{"compound": "SnMn4", "space_group": "I4/m", "method": "r²SCAN", "average volume per atom [Å³/atom]": 16.1}